formula, symmetry, case, theory, result
TaTi2CN2, "P63/mmc, no. 194", interstitial H, r2SCAN, binding energy of one added H atom -0.92 eV; volume that one added H atom takes up 3.1 Å³; change of the cell's net moment with one H atom added 0.00 μB
ordered Ca2Ge0.5Si0.5, "P21/m, no. 11", -, r2SCAN, bulk modulus 39 GPa
Cu3AgO4, "P2/m, no. 10", -, HSE06, volume 11.7 Å³/atom
niobium monoxide, "Pm-3m, no. 221", -, r2SCAN, shear modulus 158 GPa; Young's modulus 394 GPa